Simulation summary

r²SCAN run on ScZr2Zn3 (P4/mmm) (remark: metallic, and in good metals electrons carry most of the heat) finished: K/G = 2.29, longitudinal elastic wave velocity (vl) = 5.04 km s⁻¹, speed of sound (transverse waves) = 2.65 km s⁻¹, average elastic wave velocity vm = 2.96 km s⁻¹, characteristic Debye temperature Θ = 334 K, minimum lattice thermal conductivity = 0.83 W/mK